DFT results

[r2SCAN] Ta substitutionals on Si sites at the (113) TB in C54 TiSi2, 1.4 solute atoms per nm², with a the shortest axis and c the longest (remark: not checked against measurements): segregation energy from the same sort of site in bulk TiSi2 (negative if bound) (most stable site) = -2.02 eV